First-principles data

KCdFBrCl [P1] was studied in hybrid DFT (HSE06) (remark: doubtful: it includes the strain energy of another functional's geometry), where its total energy with respect to the Pm configuration with 57% unlike-atom pairs equals 0.155 meV atom⁻¹.